DFT results

With DFT (LDA), we obtain for cubic aluminium nitride (F-43m, #216) a conduction-band effective mass of 0.37 m_e. Calculations on orthorhombic In2 N3 Sc1 (Cmc21, #36) with DFT-PBE yield a conduction-band effective mass of 0.23 m_e. Calculations on a sheet of WMoS2Se2 (Pm) (2 layers) with DFT-PBE (remark: doubtful) yield a conduction-band effective mass of 0.55 m_e. With DFT-PBEsol, we obtain for a 2D sheet of Bi1 S1 Sb3 Se1 Te4 a conduction-band effective mass of 0.09 m_e. With DFT (LDA), we obtain for ScInN2 (Pmmn) a conduction-band effective mass of 0.66 m_e. With DFT (LDA), we obtain for a 2D sheet of 2H-gallium monosulfide (1L) (remark: doubtful) a conduction-band effective mass of 0.50 m_e. With DFT-PBEsol, we obtain for PbCdSSe (R3m) a conduction-band effective mass of 0.21 m_e. With PBEsol+D3(BJ), we obtain for CsPbCl2F (Cmmm) a conduction-band effective mass of 0.31 m_e. With DFT-PBEsol, we obtain for In2GaAl2As5 (R3m) (remark: doubtful: the gap is so narrow that the bands may be inverted) a conduction-band effective mass of 0.03 m_e. Calculations on rhombohedral Cd1 Hg1 S5 Zn3 (R3m, #160) with DFT-PBE yield a conduction-band effective mass of 0.14 m_e. Calculations on a 2D sheet of Pt2 S3 Se5 Sn2 with DFT-PBE yield a conduction-band effective mass of 0.66 m_e. With r²SCAN+rVV10, we obtain for Mg2CdZn3S3Se3 (P31m) a conduction-band effective mass of 0.19 m_e.